Simulation summary

According to r²SCAN, the point defect Rb_{Ba} in tetragonal BaTiO₃ [P4mm] (1 in every 8 substituted) (remark: doubtful: two programs disagree under PBEsol) has a lattice constant c of 4.164 Å.
According to r2SCAN+D3(BJ), the point defect Br_{Cl} (site 2 of 2) in Ti₂HgCl₄ [C2/m] (dopant: Br, 6.25%) has a lattice constant c of 5.859 Å, a mean distance from the doped site to its 3 nearest neighbours of 2.653 Å and a change in volume per atom of 1.857 %.
At the r2SCAN+rVV10 level, Ni substituting for Si in 1T-SiTe2 [P-3m1] (1 in 9) (remark: doubtful) shows a lattice constant c of 6.725 Å.
At the r²SCAN level, Pd3Au2In3 [P63/mcm] (remark: doubtful: two programs disagree under PBEsol) shows a lattice constant c of 5.497 Å.
According to HSE, TiC2O6 [P21/c] (remark: doubtful: two programs disagree under PBEsol) has a lattice constant c of 6.908 Å.